Calculated properties

crystal; symmetry; system; observed; functional; remark; result
Rb2AgYCl6; Fm-3m; same cell size and shape as Rb2AgSbCl6; -; DFT (r2SCAN); -; harmonic average of the effective mass of holes over crystal directions 0.945 m_e
GaAlP2; P-4m2; -0.5% isotropic strain within the (001) plane; -; DFT (PBE); -; "harmonic average of the effective mass of holes over crystal directions 0.271 m_e; strain energy 0.489 meV/atom; mean in-plane stress σ_∥ (positive = tensile) -0.676 GPa"
InGa5P3As3; P3m1; under 4.5 GPa; -; DFT (PBE); -; harmonic average of the effective mass of holes over crystal directions 0.153 m_e
YSc2N3; P2/m; -; -; DFT (r2SCAN); -; harmonic average of the effective mass of holes over crystal directions 0.353 m_e
Cs2LiLuCl6; R-3m; +2.4% strain applied along the [11-20] axis; -; DFT-LDA; -; "harmonic average of the effective mass of holes over crystal directions 1.609 m_e; strain energy 1.475 meV/atom; tension-positive uniaxial stress 0.771 GPa"
CSiO4; F-43m; -; -; PBE+rVV10L; doubtful; harmonic average of the effective mass of holes over crystal directions 1.443 m_e
InAlO3; R3c; -; -; DFT (PBE); doubtful; harmonic average of the effective mass of holes over crystal directions 2.648 m_e
rock-salt silver(I) bromide; Fm-3m; -1% isotropic strain within the (111) plane; "unstrained AgBr (Fm-3m): hole mass 0.79 m_e (single crystal, polaron mass; one of two values from band anisotropy, cyclotron resonance)"; AM05; doubtful; harmonic average of the effective mass of holes over crystal directions 0.529 m_e
zirconium tetrabromide; P2/c; (001) plane strained biaxially by +3%, remaining dimensions unchanged; -; GLLB-SC; doubtful; harmonic average of the effective mass of holes over crystal directions 1.965 m_e
ZrGeSi2O8; I-4; +1.5% biaxial strain in the (001) plane; -; DFT (PBEsol); doubtful; harmonic average of the effective mass of holes over crystal directions 1.234 m_e
Al4P2AsSb; Pm; -; -; DFT (r2SCAN); -; "harmonic average of the effective mass of holes over crystal directions 0.267 m_e; G_Hill 43.82 GPa; Hill-averaged Young's modulus 110.0 GPa; VRH Poisson's ratio 0.256; Vickers hardness predicted by an empirical model 6.617 GPa"
Zn4AlVO8; P2/m; -; -; DFT (PBE); -; harmonic average of the effective mass of holes over crystal directions 0.737 m_e
ScCu2GaO4; P-3m1; (0001) plane strained biaxially by +3%, remaining dimensions unchanged; -; DFT (r2SCAN); doubtful; harmonic average of the effective mass of holes over crystal directions 2.830 m_e
Sc2AlN3; Immm; -; -; DFT (r2SCAN); -; harmonic average of the effective mass of holes over crystal directions 0.402 m_e
Mg2CdCaSe4; Cm; -; -; GLLB-SC; doubtful; harmonic average of the effective mass of holes over crystal directions 1.631 m_e
RbAgIn2Br8; P-1; under 4 GPa; -; DFT (PBEsol); -; harmonic average of the effective mass of holes over crystal directions 1.496 m_e
disilicon dinitride oxide; Cmc21; (001) plane strained biaxially by -2.4%, remaining dimensions unchanged; -; PBEsol+D3(BJ); -; "harmonic average of the effective mass of holes over crystal directions 1.690 m_e; strain energy 11.08 meV/atom; mean in-plane stress σ_∥ (positive = tensile) -6.207 GPa"
Cd4S3Se; P-43m; +1% strain applied along the [110] axis; -; GLLB-SC; -; harmonic average of the effective mass of holes over crystal directions 0.341 m_e
Ga2AlN3; Cc; -3% biaxial strain in the (001) plane, other dimensions held; -; DFT (PBE); -; "harmonic average of the effective mass of holes over crystal directions 0.510 m_e; strain energy 31.84 meV/atom; mean in-plane stress σ_∥ (positive = tensile) -15.77 GPa"
Ba3HfTi2O9; Pmm2; +1.2% isotropic strain within the (100) plane; -; DFT (PBE); doubtful; harmonic average of the effective mass of holes over crystal directions 1.355 m_e
MgGa2GeN4; Pmm2; -; -; DFT (PBEsol); doubtful; harmonic average of the effective mass of holes over crystal directions 1.227 m_e
silicon dioxide; Pna21; -3% strain applied along the [001] axis; -; DFT (PBE); doubtful; harmonic average of the effective mass of holes over crystal directions 2.198 m_e
GaAl3AsSb3; Cm; +2% isotropic strain within the (100) plane; -; GLLB-SC; -; harmonic average of the effective mass of holes over crystal directions 0.156 m_e
silver plumbite; C2/c; -1.5% isotropic strain within the (001) plane; -; DFT (r2SCAN); doubtful; harmonic average of the effective mass of holes over crystal directions 1.036 m_e
Ga4Al2P5As; Cm; -1% isotropic strain within the (001) plane; -; DFT (PBE); -; harmonic average of the effective mass of holes over crystal directions 0.306 m_e
W2MoO9; Cmmm; -; -; DFT (PBEsol); doubtful: the gap is so narrow that the bands may be inverted; harmonic average of the effective mass of holes over crystal directions 1.843 m_e
defect chalcopyrite zinc aluminum selenide; -; -3% strain applied along the [001] axis; -; DFT-LDA; -; "harmonic average of the effective mass of holes over crystal directions 0.461 m_e; strain energy 2.875 meV/atom; tension-positive uniaxial stress -1.279 GPa"
Cd2Zn6SeS5Te2; Cmm2; +2% biaxial strain in the (001) plane, other dimensions held; -; DFT (PBE); doubtful; harmonic average of the effective mass of holes over crystal directions 0.252 m_e
Al2GeSiO7; Cm; -; -; WC; doubtful; harmonic average of the effective mass of holes over crystal directions 1.843 m_e
Ca2ZnMoO6; I4/m; same cell size and shape as Sr2ZnMoO6; -; DFT (PBEsol); doubtful; harmonic average of the effective mass of holes over crystal directions 7.172 m_e
YLuO3; R32; -; -; vdW-DF-cx; doubtful; harmonic average of the effective mass of holes over crystal directions 1.915 m_e
MgZnTe2; P-4m2; (110) plane strained biaxially by +2.4%, remaining dimensions unchanged; -; SCAN; -; harmonic average of the effective mass of holes over crystal directions 0.305 m_e